Simulation summary

crystal; system; theory; remark; result
reaction Ru(Me-amd)2(CO)2* → Ru(Me-amd)2(CO)* + CO* on Al-terminated RuAl(100); Me-amd: N,N'-dimethylacetamidinate; harmonic transition-state theory on r2SCAN+rVV10//rev-vdW-DF2; "the same calculation in rev-vdW-DF2 missed its lab check on barriers; DFT didn't follow the whole path"; "log10 of the rate constant of the forward reaction in s⁻¹ at 200 °C 4.5; log10 of the rate constant of the forward reaction in s⁻¹ at 300 °C 6.0; log10 of the rate constant of the forward reaction in s⁻¹ at 400 °C 7.1; lg(k_rev/s⁻¹) at 300 °C, site-normalised, unit coverages -12.3; log10 of the reactive uptake coefficient per gas-surface collision at T = 300 °C 0.0"
amorphous indium gallium zinc oxide with an atomic ratio of In:Ga:Zn = 10:1:1; "O atom (bonded to 3 In; 3.41 Å from the defect) at an O vacancy (charge +2; the missing O was bonded to 4 In; nearest metals In at 2.1 Å, In at 2.4 Å, In at 2.6 Å, In at 2.6 Å and Zn at 3.4 Å)"; DFT-r2SCAN; "such values missed their lab check; a learned potential made the glass"; "NQCC C_Q for ¹⁷O 6.84 MHz; quadrupolar asymmetry 0.59"
gaseous Ca(O2CH)2; name: bis(formato)calcium; ωB97M-V//ωB97X-D3(BJ); not checked against measurements; "IP_vert 11.07 eV; adiabatic ionisation potential (AIP) for forming the rearranged cation 9.88 eV; EA_ad 0.14 eV; anion VDE 0.52 eV"
amorphous indium gallium zinc oxide with an atomic ratio of In:Ga:Zn = 1:3:2; "O atom (of a hydroxyl; neighbours Ga at 1.91 Å (which has 5 O), Zn at 2.38 Å (5 O), In at 2.44 Å (4 O); H at 0.988 Å; 0.99 Å from the defect) at interstitial H (charge -1; as a hydroxyl; nearest metals Ga at 2.4 Å, Ga at 2.5 Å, Zn at 2.6 Å, Zn at 2.7 Å and In at 2.8 Å)"; LAK on r2SCAN geometries; "such values missed their lab check; a learned potential made the glass; metals trap two of the electrons, and in HSE06 such forms are almost never as stable as charge +1; the sign means little, as η is near 1"; "NQCC C_Q for ¹⁷O -4.74 MHz; quadrupolar asymmetry 0.89"
amorphous indium gallium zinc oxide with an atomic ratio of In:Ga:Zn = 3:1:2; "O atom (bonded to 1 In, 2 Ga and 1 Zn; to 2 In and 2 Zn without the defect; 2.40 Å from the defect) at interstitial H (charge -1; as H on metal; nearest metals Zn at 1.8 Å, In at 1.9 Å, Zn at 2.5 Å, In at 2.7 Å and Ga at 3.3 Å)"; DFT-r2SCAN; "such values missed their lab check; a learned potential made the glass; usually not the lowest form at this charge; includes a lasting rearrangement of the glass; the sign means little, as η is near 1"; "NQCC C_Q for ¹⁷O -1.64 MHz; quadrupolar asymmetry 0.97"
InGaZnO4 in the amorphous state; O atom (bonded to 2 In, 1 Ga and 1 Zn at 1.89 to 2.29 Å), sample 7, generated by quenching, no defect introduced; LAK on r2SCAN geometries; "such values missed their lab check; a learned potential made the glass"; NQCC C_Q for ¹⁷O 2.79 MHz
Σ53 (950)[001] symmetric tilt grain boundary in fcc Al; -; r2SCAN + Landauer transport; this method missed its lab check; "areal resistance 0.408 fΩ m²; average electron reflection coefficient 36.4 %; ballistic Landauer conductance per unit area 0.8925 ×10¹⁵ S/m²"
a-Al2O3 (7.2 OH/nm²); "reaction [C5H7O2]* + Mo(C6H6)2 → [C5H7O2]Mo(C6H6)* + C6H6 at a full inhibitor layer of acetylacetone (enol) (bound by Hacac + OH* → C5H7O2* + H2O; 3.6 per nm²), less one molecule per cell,, lateral cell area 1.11 nm², under 10 Pa of gas"; transition-state theory on rev-vdW-DF2//r2SCAN+rVV10; "not checked against measurements; a lower path may exist; an unconfirmed saddle; one patch of a glass that a learned potential made; the slab has a lower form; with estimated vibrations"; "activation energy for reaction out of the adsorbed state from the Arrhenius equation at 250 °C 2.30 eV; log10 of the rate constant from the adsorbed state in s⁻¹ at 250 °C -8.7; log10(k_rev/s⁻¹) at 250 °C 0.7"
a free-standing (100) film of 6 cation layers cut from polar orthorhombic (Pca21) Hf0.5Zr0.5O2; polar axis c, Hf and Zr in alternate planes, with 3 H2O taken up on each face per 26 Å² cell; r2SCAN+rVV10; not checked against measurements; "mean Bader charge of H2O bound to no cations (at the polarization's positive face) -0.01 e; average M–H2O bond length for H2O attached to 1 metal center at the P+ surface 2.41 Å; mean q_Bader of H2O bound to 1 cation (P+ surface) 0.02 e"
Ir4 cluster on W(110); no reaction with the surface; r2SCAN+rVV10; this method missed its lab check; energy of the heaped or upright form less the flat-lying form 3.12 eV
Mn at the (10-12)[1-210] symmetric tilt grain boundary in hcp Ru; substituting on the most open Ru site, one solute atom per 0.69 nm²; DFT-r2SCAN; this method missed its lab check; segregation energy relative to a substitutional site in bulk Ru (negative = favorable segregation) -0.16 eV
a-HfO2 (6.7 OH/nm²); inhibitor layer of iodoethane (bound by EtI → C2H5* + I*), A = 1.19 nm² per cell; r2SCAN+rVV10; "this method missed its lab check on layers' densities and losses; one patch of a glass that a learned potential made"; "reaction energy per newly adsorbed molecule as the surface density rises from 0 to 0.8 molecules/nm² -1.44 eV; reaction energy per newly adsorbed molecule as the surface density rises from 0.8 to 1.7 molecules/nm² -1.23 eV; reaction energy per newly adsorbed molecule as the surface density rises from 1.7 to 2.5 molecules/nm² -0.17 eV"
alpha-gallium nitride; silicon atom occupying a gallium lattice site; DFT-HSE06; -; "d_NN(Si–N) at q = +1 1.79 Å; Δr(Si) from the lattice site, q = +1 0.00 Å"
rutile TiO2 with 1 Sc for Ti and 1 F for O in 16 formula units; lowest arrangement found, stress-free, space group Cm, the ideal rutile cell's axes a ≤ b; r2SCAN+rVV10; "this method missed its lab check; functionals disagree on how polar it is; the cell is polar, so this may be a frozen ferroelectric's response; undoped rutile TiO2 comes out much too soft"; "wavenumber of the soft transverse optical phonon polarised along a 40 1/cm; frequency of the b-polarised soft phonon 40 1/cm; soft-mode frequency (E ∥ c) 48 1/cm; proportion of the ionic dielectric response along a arising from the soft phonon 0.58; ratio of the soft-mode dielectric strength to the ionic permittivity along b 0.58; relative weight of the soft mode in the phonon part of the permittivity (E ∥ c) 0.54"
an O vacancy near the interface of amorphous HfO2 on amorphous In3GaZn2O8; 1.2 Å into the amorphous In3GaZn2O8 from interface 1, total charge +2, reaction: H in the O vacancy + H on a nearby anion → the vacancy + H2; HSE06 + transition-state theory with a kT/h prefactor; "one path at one site in one model; the H2 is bound to the site; not checked against measurements"; "log10 of the ZPE-corrected forward rate constant in s⁻¹ at 125 °C -18.6; log10 of the ZPE-corrected forward rate constant in s⁻¹ at 400 °C -5.5"
α-cristobalite SiO2(101) slab with a surface concentration of 4.9 F atoms per nm²; "etch step (*O)2SiF2 + HF(g) + H2O(g) → (*O)SiF3 + *OH + H2O(g) (HF breaking the Si-O back bond, with H2O as the proton's relay; once the site has reacted with 1 HF), surface area of 1.63 nm² per cell"; transition-state theory on RPBE//r2SCAN+rVV10; r2SCAN+rVV10 missed its lab check on barriers; log10 of the surface reaction rate constant in s⁻¹ at 25 °C, from the adsorbed state -5.1
Yb replacing Al at the 180° (21-30) DW in wurtzite-phase AlN; array of kinks spaced 2.5 cells apart on an IDB*, wall moves as the kinks move, defect of charge 0, wall area 82 Å²/defect; r2SCAN+rVV10; -; "shortest bond length of Yb at its most favorable position at the domain wall 2.12 Å; net atomic charge of Yb from Bader analysis, most stable site at the DW 1.92 e; minimum Yb bond length in the lower-energy domain 2.13 Å; Bader atomic charge of Yb in the domain where it is most stable 1.91 e"
the gas-phase reaction AlEt3(AsH3) → AlEt3 + AsH3; -; ωB97M-V//PBE0-D3(BJ); this method missed its lab check; "BDE_298 35.3 kJ/mol; Gibbs free energy of reaction at 298 K and 1 bar -6 kJ/mol; Gibbs free energy of reaction at 500 K and 1 bar -36 kJ/mol; Gibbs free energy of reaction at 700 K and 1 bar -65 kJ/mol"
tetragonal perovskite barium titanate; silicon atom occupying a titanium lattice site; DFT-r2SCAN; the perfect host is probably unstable at 0 K; "Q_Bader(Si), q = +2 3.32 e; Q_Bader(Si), q = 0 3.27 e"
cubic diamond (carbon); arsenic at a substitutional site adjacent to interstitial hydrogen, most stable geometry for each charge state; DFT-HSE06; the pair may not be bound; "formation enthalpy change ΔH_f of the defect (q = +1, E_F = E_VBM) at -1.5% hydrostatic volumetric strain 701 meV; formation enthalpy change ΔH_f of the defect (q = +1, E_F = E_VBM) at +1.5% hydrostatic volumetric strain -684 meV; strain-induced change in formation energy of the defect in charge state +1 with the Fermi level at the valence band maximum, most favourable orientation, (001) biaxial strain of -2% 1638 meV; strain-induced change in formation energy of the defect in charge state +1 with the Fermi level at the valence band maximum, most favourable orientation, (001) biaxial strain of +2% -1414 meV; ΔE_form (-1% strain, uniaxial stress ∥ [110], q = +1, E_F at VBM, most stable orientation) 359 meV; ΔE_form (+1% strain, uniaxial stress ∥ [110], q = +1, E_F at VBM, most stable orientation) -470 meV"
gaseous Al(allyl)Me2; name: (allyl)dimethylaluminium; PBE0-D3(BJ)//ωB97X-D3(BJ); "not checked against measurements; the ion is at best metastable"; "EA_ad 0.02 eV; anion VDE 0.94 eV"
oxygen vacancy (V_O) in amorphous gallium zinc oxide with Ga:Zn = 1:2; 156-atom model no. 2, E_F = E_CBM, chemical potential from ½O2; DD-PBE0; "a learned potential made the glass; not checked against measurements; corrected for the glass's own relaxation"; ΔE_f(min) + ΔE_m(long-range) for charge state +2 5.53 eV
amorphous indium zinc oxide with an atomic In:Zn ratio of 2:1; "In atom (bonded to 5 O; 3.66 Å from the defect) at interstitial H (charge -1; as H on metal; nearest metals In at 1.8 Å, In at 1.9 Å, Zn at 2.9 Å, In at 3.0 Å and Zn at 3.4 Å)"; HSE06 on r2SCAN geometries; "such values missed their lab check, which had only other elements; a learned potential made the glass; usually not the lowest form at this charge"; ¹¹⁵In NMR quadrupolar coupling parameter C_Q 258 MHz
PCl3 on the bare p(2×2)-reconstructed Si(100) surface with buckled dimers; non-dissociative adsorption, θ = 0.85 nm⁻²; r2SCAN+rVV10; at best metastable, as a reacted form is lower in r2SCAN+rVV10; "total Bader charge summed over the adsorbate atoms, net of nuclear charge -0.19 e; ΔE_vac on adsorption -0.54 eV"